Crystal	Symmetry	System	Functional	Average volume per atom [Å3/atom]
Si$_5$Ge$_7$	Cm, No. 8	pressurized to 3 GPa	Tersoff (force field)	21